Calculated properties

HfRh2Zn (Fm-3m, no. 225) was studied in HSE06 hybrid DFT, where its D(E) averaged from about 0.4 eV below to about 0.4 eV above EF equals 0.166 states/eV per atom.
Within r²SCAN-L, Pb substituting for Sb in Ni3Sb (Pm-3n) (1 in 8) is found to have a D(E) averaged from about 0.4 eV below to about 0.4 eV above EF of 1.224 states/eV per atom.
Within mBEEF, ZrIr2In (I4/mmm, no. 139) is found to have a D(E) averaged from about 0.4 eV below to about 0.4 eV above EF of 0.245 states/eV per atom.
A neutral Bi-on-Hf antisite in HfTiBi (Pnma) (24-atom cell) was studied in HSE06 hybrid DFT, where its D(E) averaged from about 0.4 eV below to about 0.4 eV above EF equals 0.517 states/eV per atom.
A W dopant on a vanadium site (W_V) in hexagonal VB2 (substituted fraction x = 1/8) was studied in LDA (VWN), where its D(E) averaged from about 0.4 eV below to about 0.4 eV above EF equals 0.407 states/eV per atom.
A Cu dopant on a Ni site (Cu_Ni) in Heusler ScNi2Al (substituted fraction x = 1/16) was studied in DFT (PBEsol), where its D(E) averaged from about 0.4 eV below to about 0.4 eV above EF equals 0.611 states/eV per atom.
Ti2TaMoSi4 (Pmm2, no. 25) was studied in MGGAC, where its D(E) averaged from about 0.4 eV below to about 0.4 eV above EF equals 0.475 states/eV per atom.
Ba4Ag2Ga (R-3m) was studied in HSE06 hybrid DFT, where its D(E) averaged from about 0.4 eV below to about 0.4 eV above EF equals 0.656 states/eV per atom.
A neutral Fe vacancy in Sr2RuFeO6 (C2/m) (40-atom cell) was studied in DFT (PBEsol) (remark: doubtful: the moment doesn't fit the electron count, so bands are partly filled on this k-mesh), where its D(E) averaged from about 0.4 eV below to about 0.4 eV above EF equals 0.478 states/eV per atom, its degree of spin polarisation around EF equals 8.19 %, its net spin magnetisation per cell equals 11.85 Bohr magnetons and its maximum site-projected spin moment equals 2.986 Bohr magnetons.
Within HSE12, Mg5Ni (P-62m, no. 189) is found to have a D(E) averaged from about 0.4 eV below to about 0.4 eV above EF of 0.305 states/eV per atom.
A neutral H interstitial in TiPtCuAl (F-43m) (32-atom cell) was studied in r2SCAN meta-GGA, where its D(E) averaged from about 0.4 eV below to about 0.4 eV above EF equals 0.317 states/eV per atom.
Within BLYP, HfSb2 (P4/nmm, no. 129) (remark: doubtful) is found to have a D(E) averaged from about 0.4 eV below to about 0.4 eV above EF of 0.355 states/eV per atom.
Within r²SCAN+SOC, neutral antisite Ge on the Si sublattice (Ge_Si) (site 2 of 2) in Ge5Si2C (Cm, no. 8) (32-atom host supercell) is found to have a D(E) averaged from about 0.4 eV below to about 0.4 eV above EF of 0.055 states/eV per atom.
Ru4NiAl3Ge2 (C2/m, no. 12) was studied in HSE06 hybrid DFT, where its D(E) averaged from about 0.4 eV below to about 0.4 eV above EF equals 0.135 states/eV per atom and its ΔE_mix vs. C2/m Ru4NiGe5 and C2/m Ru4NiAl5 equals -99.05 meV atom⁻¹.
A neutral Ga-on-Hf antisite in HfMn4Ga (F-43m) (24-atom cell) was studied in r2SCAN meta-GGA (remark: doubtful: the cell may not be fully relaxed), where its D(E) averaged from about 0.4 eV below to about 0.4 eV above EF equals 1.126 states/eV per atom, its degree of spin polarisation around EF equals 16.44 %, its net spin magnetisation per cell equals 22.81 Bohr magnetons and its maximum site-projected spin moment equals 1.913 Bohr magnetons.
Ir5Co9 (P3m1) was studied in HSE12s (remark: doubtful: the cell isn't fully relaxed), where its D(E) averaged from about 0.4 eV below to about 0.4 eV above EF equals 0.291 states/eV per atom, its degree of spin polarisation around EF equals 2.70 % and its maximum site-projected spin moment equals 2.583 Bohr magnetons.
Within DFT (PBEsol), a Hf dopant on a Zr site (Hf_Zr) in Zr2MoFe3 (R-3m, no. 166) (substituted fraction x = 1/12) (remark: doubtful: it relaxed to a cell whose proportions differ from the given one's by over 8%) is found to have a D(E) averaged from about 0.4 eV below to about 0.4 eV above EF of 1.006 states/eV per atom, a degree of spin polarisation around EF of -0.06 %, a net spin magnetisation per cell of 0.194 Bohr magnetons and a maximum site-projected spin moment of 1.148 Bohr magnetons.
Within r2SCAN meta-GGA, a neutral Zn vacancy (site 6 of 7) in CaPdZn11 (P-1) (26-atom cell) is found to have a D(E) averaged from about 0.4 eV below to about 0.4 eV above EF of 0.317 states/eV per atom.
Within DFT (PBEsol), YCrO4 (I4_1/amd, no. 141) is found to have a D(E) averaged from about 0.4 eV below to about 0.4 eV above EF of 0.419 states/eV per atom, a degree of spin polarisation around EF of 92.87 % and a maximum site-projected spin moment of 0.894 Bohr magnetons.
InSbTe3 (Cm, no. 8) was studied in r²SCAN+D3(BJ), where its D(E) averaged from about 0.4 eV below to about 0.4 eV above EF equals 0.147 states/eV per atom.
Within r2SCAN meta-GGA, La3IrO7 (Cmcm, no. 63) is found to have a D(E) averaged from about 0.4 eV below to about 0.4 eV above EF of 0.219 states/eV per atom, a degree of spin polarisation around EF of -77.68 % and a maximum site-projected spin moment of 0.955 Bohr magnetons.
Within HSE06 hybrid DFT, an Os dopant on a Co site (Os_Co) in Ca2CoNiN2 (Pmmm, no. 47) (substituted fraction x = 1/4) (remark: doubtful: the cell isn't fully relaxed) is found to have a D(E) averaged from about 0.4 eV below to about 0.4 eV above EF of 0.102 states/eV per atom, a degree of spin polarisation around EF of -97.72 %, a net spin magnetisation per cell of 9 Bohr magnetons and a maximum site-projected spin moment of 1.906 Bohr magnetons.
Within r²SCAN+rVV10, a neutral Au-on-Pd antisite in CrPd2Au (P4/mmm) (32-atom cell) is found to have a D(E) averaged from about 0.4 eV below to about 0.4 eV above EF of 0.803 states/eV per atom, a degree of spin polarisation around EF of 62.73 %, a net spin magnetisation per cell of 29.36 Bohr magnetons and a maximum site-projected spin moment of 3.615 Bohr magnetons.
The neutral Ti vacancy (Vac_Ti) (site 1 of 2) in ZrTi2VN4 (F222, no. 22) (32-atom host supercell) was studied in DFT (PBEsol), where its D(E) averaged from about 0.4 eV below to about 0.4 eV above EF equals 0.423 states/eV per atom, its net spin magnetisation per cell equals 0.000 Bohr magnetons and its maximum site-projected spin moment equals 0.000 Bohr magnetons.
Within DFT (PBEsol), a Hf dopant on a Ti site (Hf_Ti) in ScTiIr (P31m, no. 157) (substituted fraction x = 1/9) is found to have a D(E) averaged from about 0.4 eV below to about 0.4 eV above EF of 1.046 states/eV per atom.
Within DFT (PBEsol), an Al dopant on a Si site (Al_Si) in CaIr2Si (I4_1/amd, no. 141) (substituted fraction x = 1/8) is found to have a D(E) averaged from about 0.4 eV below to about 0.4 eV above EF of 0.445 states/eV per atom.
Within HSE03, Sc5In2Al (Fmmm) is found to have a D(E) averaged from about 0.4 eV below to about 0.4 eV above EF of 0.864 states/eV per atom.
The neutral Al vacancy (V_Al) in Pd3Al (I4/mcm, no. 140) (32-atom host supercell) was studied in r2SCAN meta-GGA, where its D(E) averaged from about 0.4 eV below to about 0.4 eV above EF equals 0.606 states/eV per atom.
Within HSE06+D3(BJ), 2H-NbS2 (P6_3/mmc, no. 194) is found to have a D(E) averaged from about 0.4 eV below to about 0.4 eV above EF of 0.595 states/eV per atom.
An O dopant on a N site (O_N) in ZnPbTi4N2 (P-6m2, no. 187) (12.5% O-doped) was studied in rVV10, where its D(E) averaged from about 0.4 eV below to about 0.4 eV above EF equals 0.643 states/eV per atom.
ZrTaV2Ge2 (P4mm, no. 99) was studied in rev-vdW-DF2, where its D(E) averaged from about 0.4 eV below to about 0.4 eV above EF equals 0.497 states/eV per atom.
Within DFT (PBEsol), Bi substituting for Nb in NbSi4C5 (P3m1) (1 in 7) is found to have a D(E) averaged from about 0.4 eV below to about 0.4 eV above EF of 0.200 states/eV per atom.